•Ge≡Ge3 defect near the Al2O3/Ge(001) interface, 0.7 Å into the Ge from interface 1, the upper (001) face of Ge against Al2O3, total charge +1, reaction: Ge-H + H on an anion → bare Ge + H2
functional: HISS + transition-state theory with a kT/h prefactor
remark: one path at one site in one model; the atom ends bonded to another, not bare; an end point may not be fully relaxed; not checked against measurements
common logarithm of the zero-point-corrected back-reaction rate in s⁻¹ at 125 °C: -6.3
common logarithm of the zero-point-corrected back-reaction rate in s⁻¹ at 400 °C: 1.8

Ge_W defect 4.4 Å below the W(110) surface
functional: r2SCAN+rVV10 on rescaled rev-vdW-DF2 geometries
remark: the same calculation in rev-vdW-DF2 missed its lab check on pure metals
E_sub (Ge replacing W, solid Ge and W as references): 1.17 eV

Ti at the coincidence interface of Rh(111) with Si-terminated 3C-SiC(111), one solute atom per 0.75 nm², matched at 4:3 surface cells, rotated by 30°, SiC strained by 0.7% and 0.7%
functional: GGA-PBEsol
remark: not checked against measurements; an idealized interface, with no sites tried inside the SiC
solute binding energy at the most stable site relative to a substitutional site in bulk Rh, negative if bound: -0.13 eV

α-cristobalite SiO2(101) with single silanols (one OH per surface Si) at 4.9 per nm², reaction O-Ta(NMe2)4* + H → O-Ta(NMe2)3* + HNMe2 (ligand's removal by a hydrogen atom; following O-H* + Ta(NMe2)5 → O-Ta(NMe2)4* + HNMe2; the grafted Ta is bonded to one O of the surface), 1.63 nm² cell
functional: transition-state theory on HSE06-D3(BJ)//r2SCAN+rVV10 with a ωB97M-V cluster correction
remark: not checked against measurements; an electron probably moves on adsorption; the surface has already gained unpaired spins
log₁₀ of the first-order rate constant for reaction from the adsorbed state, in s⁻¹, at 100 °C: 8.2
log₁₀ of the first-order rate constant for reaction from the adsorbed state, in s⁻¹, at 200 °C: 9.3
log₁₀ of the first-order rate constant for reaction from the adsorbed state, in s⁻¹, at 300 °C: 10.0
log₁₀ of the first-order rate constant for reaction from the adsorbed state, in s⁻¹, at 400 °C: 10.5

disilicon dinitride oxide (Si2N2O) (#36), Zn(Si) center, charge -1, spin 1/2, about C1 symmetry, nucleus: Si with 1 O at 1.62 Å and 3 N at 1.71 to 1.73 Å, 1.73 Å from the atom with the most spin, the higher in isotropic coupling's size of 2 such
functional: DD-PBE0 on HSE06 geometries
spin density integrated over the atom's Voronoi cell: 0.000 electrons

the gas-phase reaction Ru(chd)(CO)2 + Si(OOH)(OSiH3)3 → RuH(OOSi(OSiH3)3)(chd)(CO)2, second reactant: a molecular model of a hydroperoxide; surface modeled: silica; chd: 1,3-cyclohexadiene
functional: transition-state theory with Eckart tunneling on r2SCAN-D4//ωB97X-D3(BJ)
remark: not checked against measurements
log10 of the bimolecular rate constant in cm³/(molecule·s) at 100 °C (high-pressure limit): -22.1
log10 of the bimolecular rate constant in cm³/(molecule·s) at 200 °C (high-pressure limit): -21.2
log10 of the bimolecular rate constant in cm³/(molecule·s) at 300 °C (high-pressure limit): -20.6
log10 of the bimolecular rate constant in cm³/(molecule·s) at 400 °C (high-pressure limit): -20.1

elementary step H2O* → OH* + H* on the Al termination of RuAl(100) at 20.5 nm⁻² O precoverage, 1.07 nm² cell
functional: harmonic transition-state theory on optB88-vdW//rev-vdW-DF2
remark: the same calculation in rev-vdW-DF2 missed its lab check on clean surfaces' barriers; the surface itself rearranges; an adsorbed state may be short-lived; the layer rearranges into a higher form than its reference, and a lower one may exist; the layer has a lower arrangement that the search missed; the barrier may be too high, as the path starts above the reactants' lowest state; may include a further rebuilding of the surface
log10 of the reverse rate constant in s⁻¹ at 300 °C, per site at unit coverages: -22.6

C (P63/mmc), graphitic structure, in tension along [10-10], other stresses relaxed
functional: r2SCAN+rVV10
volume strain εV in tension at ε = 15%: 14.5 %
volume strain εV in tension at ε = 17.5%: 17.2 %
volume strain εV in tension at ε = 20%: 19.2 %
volume strain εV in tension at ε = 22.5%: 21.6 %
volume strain εV in tension at ε = 25%: 24.1 %

hydrogen interstitial defect in a-In-Ga-O, In/Ga = 1/5, 180-atom sample no. 3
functional: HSE06 (relaxed in HSE06)
remark: a learned potential made the glass; the activation energy is too high, to judge by measurements
long-range diffusion barrier relative to the most stable site, q = +1: 1.76 eV

substitutional Ta at the Ti site 4.7 Å below the Si-terminated C54-TiSi2(111) surface, axes a < b < c
functional: BEEF-vdW on rescaled rev-vdW-DF2 geometries
remark: the same calculation in rev-vdW-DF2 missed its lab check on pure metals; the clean surface is partly reconstructed
E_sub (Ta replacing Ti, solid Ta and Ti as references): 0.26 eV

an isolated pair of neutral Kr and W atoms, lowest electronic state found, the interaction energy over the bare nuclei's repulsion
functional: scalar-relativistic r2SCAN
remark: not checked against measurements
screening function at an interatomic distance of 0.8 Å: 0.0116
screening function at an interatomic distance of 0.9 Å: 0.00815
screening function at an interatomic distance of 1 Å: 0.00579

Al (Fm-3m), Al divacancy
functional: RPBE + transition-state theory with r2SCAN vibrations
remark: the same calculation in r2SCAN missed its lab check on diffusion in compounds, but not in pure metals
log10(D_defect / cm² s⁻¹) at 300 °C: -5.7

β-Si3N4(0001) surface with 6.0 NH2 and 6.0 NH groups per nm², I atom (in H7HfIN3Si; bonded to Si) of the adsorbed product of the step Hf-N-H* + SiH2I2 → Hf-N-SiH2I* + HI (earlier: HfCl4 binds at N-H and loses Cl as HCl, then NH3 replaces the grafted group's Cl with NH2, releasing HCl (three times)), coverage 0.67 per nm²
functional: HSE06 ΔSCF on r2SCAN+rVV10 geometries
remark: its lab check passed, but had no case like this; the product may have lower forms
I 3d5/2 core-electron binding energy (CEBE) from the adsorbate-free substrate's vacuum level on a scale anchored to one measured line: 623.95 eV

gaseous AlMe2(OtBu), name: (tert-butoxo)dimethylaluminium
functional: B2GP-PLYP-D3(BJ)//ωB97X-D3(BJ)
remark: not checked against measurements; the ion is at best metastable
adiabatic electron affinity EA_ad: -0.15 eV
E(neutral) − E(anion) at the anion's equilibrium geometry: 0.68 eV

(0001)-oriented α-Al2O3 with a hydroxylated surface (15.3 bridging OH sites/nm²), band of the bend of OH bonded to two Al and Hf (the lower in wavenumber of 2 such; 2 modes per cell) at the reacting site after the step O-HfCl3* + H2O → O-HfCl2(OH)* + HCl (earlier: HfCl4 binds at O-H and loses Cl as HCl), 1.4 nm² cell
functional: rev-vdW-DF2
remark: not checked against measurements; the product may have lower forms; less sure, as it couples to atoms that were held
per-cell infrared absorption intensity for light polarized normal to the surface: 3.8 km/mol

fluorite CoSi2 Σ11 (113)[1-10] symmetric tilt boundary with Mg replacing Si, 2.13 solute atoms per nm²
functional: r2SCAN + Landauer transport
remark: this method missed its lab check on pure metals' clean boundaries; may not be converged
excess specific resistance relative to the clean boundary: -0.53 fΩ m²
resistance–area product (RA): 1.45 fΩ m²
average probability of electron reflection: 53.8 %
Landauer conductance per unit area: 0.3703 ×10¹⁵ S/m²

α-PbO2-type TiO2 with 1 Ga for Ti and 1 Sb for Ti in 8 formula units, lowest arrangement found, stress-free
functional: LDA
remark: the same calculation in r2SCAN+rVV10 missed its lab check; these methods wrongly put other TiO2 phases below rutile; the α-PbO2-type cell's phonons weren't tested
energy with the rutile phase taken as zero: -22.1 meV per formula unit

SF4 adsorbed on bare Ir(111), coverage 0.98 per nm², intact
functional: r2SCAN+rVV10
remark: this method missed its lab check; at best metastable, as a reacted form is lower in r2SCAN+rVV10
adsorbate binding energy Eb (more negative = stronger binding): -0.93 eV

the aqueous cleavage of the Ge-Ge bond of GeH(GeH3)(SiH3)-GeH3 (a cluster model of SiGe) by OH⁻, 3 further explicit waters, etchant at 1 mol/L, direct path with no adduct
functional: PBE0-D3(BJ)/SMD//B3LYP-D4
remark: this method missed its lab check
Gibbs free energy of the reactant complex relative to the separated reactants at 25 °C: 28.1 kJ/mol
G_TS1 − ΣG(isolated reactants) at 25 °C (forming Ge–O and breaking Ge–Ge with H transfer): 94.4 kJ/mol
G(intermediate) − G(separated reactants) at 25 °C (bond broken, new group on the center): 93.4 kJ/mol
Gibbs free energy change from the isolated reactants to the second transition state (hydrogen transfer) at 25 °C: 112.8 kJ/mol
Gibbs free energy change from the separated reactants to the product complex at 25 °C: 55.1 kJ/mol

bare (110) face of molybdenum, reaction HfCl4 → HfCl3* + Cl*, 1.12 nm² cell, gas at 10 Pa
functional: transition-state theory on rev-vdW-DF2//r2SCAN+rVV10
remark: this method missed its lab check on sticking probabilities; an unconfirmed saddle; the product is barely a minimum; with estimated vibrations
log kb (base 10, backward reaction, s⁻¹) at 250 °C: 12.6

amorphous Si36F8O68 representing fluorosilicate glass (SiOF) with 7 at.% F, one triplet O2 molecule, at one cell's bottleneck, in a ring of 9 Si and 9 O atoms, centred 1.72 Å from the nearest atom of the undisturbed glass, closest contact O to F 2.45 Å
functional: r2SCAN+rVV10
remark: not checked against measurements; the glass is a bond-switching model; the search can miss sites where the gas takes an electron or reacts
gas permeation barrier, taken as the maximum insertion energy along the easiest path through the glass with respect to the free gas: 0.68 eV
migration barrier from the lowest-energy site to the highest saddle point on the most favorable path through the glass: 0.99 eV
ΔE_ZPE for the barrier to permeation: 0.04 eV

titanium nitride (TiN) (Fm-3m), Au-for-N substitution
functional: optB86b-vdW on r2SCAN geometries
remark: not checked against measurements
Au impurity formation energy, referenced to bulk Au and N2: 8.10 eV

elementary step *SiIOC(CH3)(CHC(CH3)(O)) → *acac + *SiI over RuSi(110) (CsCl-type, Ru/Si-terminated), acac: acetylacetonate
functional: rev-vdW-DF2
remark: not checked against measurements
energy of reaction with all species adsorbed separately: 0.47 eV

wurtzite ZnO containing 16.7 at.% cadmium relative to total cations, stress-free, one quasi-random Zn40Cd8O48 cell, single domain
functional: r2SCAN+rVV10
remark: this method missed its lab check
piezoelectric coefficient d33: 16.5 pm/V
piezoelectric coefficient d31: -8.0 pm/V
piezoelectric coefficient d15: -16.9 pm/V
d33,f of a substrate-clamped film along the c axis: 7.16 pm/V

OH-covered wurtzite CoO(0001) (5.7 bridging OH/nm²) as a model for the native oxide on Co, reaction OH* + H2 → H* + H2O, 1.40 nm² cell, gas at 10 Pa
functional: transition-state theory on HSE06-D3(BJ)//r2SCAN+rVV10
remark: r2SCAN+rVV10 missed its lab check on barriers; with estimated vibrations
log10 of the surface reaction rate constant relative to the adsorbed state, k in s⁻¹, T = 250 °C: 7.6

Ru2Al3 (I4/mmm), interstitial Al, Al-Al dumbbell on Al's site, oriented about ⟨010⟩
functional: RPBE + dilute-defect thermodynamics
remark: not checked against measurements; uses lower magnetic states in which it wasn't relaxed
effective formation energy at 300 °C in the stoichiometric crystal: 4.82 eV
effective formation energy at 300 °C with 0.2 at.% excess Al: 4.12 eV
effective formation energy at 300 °C with 0.2 at.% excess Ru: 5.54 eV

AlMe2Cl adsorbed on Si(100)-(2×1), with one Cl on each dimer atom, coverage 0.85 per nm², intact
functional: ωB97M-V//r2SCAN+rVV10
remark: not checked against measurements; counts from the monomer, though the vapour can be largely dimers; at best metastable, as a reacted form is lower in r2SCAN+rVV10
adsorbate binding energy Eb (more negative = stronger binding): -0.44 eV

H3O⁺-mediated Ga–As bond hydrolysis in Ga(OH)2(H2O)–AsH2 (GaAs cluster model) in aqueous solution, 3 further explicit waters, etchant at 1 mol/L, hydrolysis
functional: PBE0-D3(BJ)/SMD//B3LYP-D4
remark: this method missed its lab check; the metal has fewer neighbors than in many solids, so may react far more easily than its film; the metal may hold too few waters; ωB97M-V's barriers on metals are below measured ones
ΔG‡(25 °C, largest rise from reactants or any earlier minimum): 62.4 kJ/mol
base-10 logarithm of the per-bond Eyring rate in s⁻¹ at 25 °C and an etchant concentration of 1 mol L⁻¹: 1.9

Ta3B2 (#127), r2SCAN structure
functional: LAK
ρ₀λ product along a (constant mean free path approximation): 18.3 ×10⁻¹⁶ Ω m²
c-axis ρ₀λ figure of merit in the constant-mean-free-path approximation: 11.8 ×10⁻¹⁶ Ω m²
resistivity × mean free path (constant MFP, based on direction-averaged conductivity): 15.4 ×10⁻¹⁶ Ω m²

Cu2O(100) with 5.6 bridging OH per nm² (a model of copper's native oxide), reaction [C2H5O]* + HfCl4 → Cl* + [C2H5O]HfCl3 at a full inhibitor layer of ethanol (bound by EtOH + OH* → C2H5O* + H2O; 5.6 per nm²), 1.43 nm² cell
functional: rev-vdW-DF2//r2SCAN+rVV10
remark: not checked against measurements; other bonds change too
reaction energy to the adsorbed products, relative to the separated reactants: -1.04 eV

freestanding (210)-oriented antipolar Pbca ZrO2 thin film with a thickness of 8 cation layers, indexed on a 10.1 × 5.3 × 5.1 Å cell, bare
functional: r2SCAN+rVV10
remark: not checked against measurements
cation interlayer distance d_1,2, counted from the surface and averaged over the two sides of the slab: 1.292 Å
cation interlayer distance d_2,3, counted from the surface and averaged over the two sides of the slab: 2.244 Å
cation interlayer distance d_3,4, counted from the surface and averaged over the two sides of the slab: 1.484 Å
cation interlayer distance d_4,5, counted from the surface and averaged over the two sides of the slab: 2.133 Å

Mo–O bond cleavage in MoO2(OH)-OMoO2OH (a cluster model of MoO3) by H2O2 in aqueous solution with the reagent's O–O bond left intact, 3 further explicit waters, etchant at 1 mol/L, a path on which the metal first binds the new group
functional: B3LYP-D4/C-PCM
remark: this method missed its lab check; the metal has fewer neighbors than in many solids, so may react far more easily than its film; the metal may hold too few waters; ωB97M-V's barriers on metals are below measured ones; forms with a further bridge, which can be much lower, were left out
ΔG at 25 °C from the lower to the upper of the two points defining the ωB97M-V barrier: 30.0 kJ/mol